We ran DFT (r2SCAN) on cleavage along a (100) plane doped with Zr at Cu sites in Cu (space group No. 225) (3.92 Zr per nm² or 1 per 4 primitive cells of the plane, neutral cell, cut between atomic planes 1.79 Å apart) (remark: this method missed its lab check) and found that its change in relaxed work of separation per Zr atom (bulk-to-surface segregation energy, negative if embrittling) is -0.57 eV and its relative change in relaxed W_sep vs. the pure crystal is -10.3 %.